## bare Cu(111) surface, reaction [C5H4N]* + Hf(MeCp)2Me(OMe) → Me* + [C5H4N]Hf(MeCp)2(OMe)* (Hf(MeCp)2Me(OMe) = methoxo(methyl)bis(methylcyclopentadienyl)hafnium) at a full inhibitor layer of pyridine (bound by pyridine → C5H4N* + ½ H2; 4.7 per nm²), less one molecule per cell,, 1.48 nm² surface unit cell, gas-phase pressure of 10 Pa
transition-state theory on rev-vdW-DF2//r2SCAN+rVV10 results
remark: not checked against measurements; from a constrained structure, not a true saddle; with estimated vibrations
E_a(from adsorbed state, 250 °C) in the Arrhenius rate law: 2.65 eV
log10(k/s⁻¹) from the adsorbed state at 250 °C: -12.8
log10 of the reactive sticking probability at 250 °C: -24.6

## clean TiN(100), reaction MoO2Cl2 → MoO2Cl2* (between the inhibitors) at a full inhibitor layer of acetylacetone (enol) (bound by Hacac → C5H7O2* + ½ H2; 3.4 per nm²), less one molecule per cell,, 1.78 nm² surface unit cell, gas-phase pressure of 10 Pa
transition-state theory on rev-vdW-DF2//r2SCAN+rVV10 results
remark: not checked against measurements; from a constrained structure, not a true saddle; the adsorbed precursor is ionized, so this holds only at about one per cell; the top may be a constrained point on the way into the layer; with estimated vibrations
E_a(from adsorbed state, 400 °C) in the Arrhenius rate law: 0.29 eV
log10(k/s⁻¹) from the adsorbed state at 400 °C: 10.0